Calculated properties

## Pt3Rh2 (space group I4/mmm, No. 139), neutral vacant rhodium site, 45-atom host supercell, Rh-rich regime
HSE06 results
remark: doubtful: it includes the strain energy of another functional's geometry
formation energy: 0.8 eV

## IrFe7 (space group I4/mmm, No. 139)
PBEsol+SOC results
DOS near EF (about ±0.2 eV): 0.834 states/eV per atom
largest single-site spin moment (m_max): 2.524 μB
magnitude of the largest atomic orbital magnetic moment: 0.103 μB

## ordered In0.875Ga0.125Te0.375Se0.625 (space group P3m1, No. 156)
HSE06+D3(BJ) results
calculated width of the largest electronic gap close to EF: 0.681 eV
calculated E_LUMO − E_HOMO: 0.681 eV

## Zn3Se2Te (space group P3m1, No. 156), neutral interstitial copper, 24-atom cell, μi = μi(pure element)
MACE-MPA-0 (machine-learned potential) results
formation energy: 1.4 eV